Calculated properties

AM05 run on monoclinic S1 Sc1 Se1 Y1 (space group Cm, no. 8) (remark: doubtful: it includes the strain energy of another functional's geometry) finished: ΔE_mix vs. R3m Sc₂SeS and R3m Y₂SeS = 18.83 meV atom⁻¹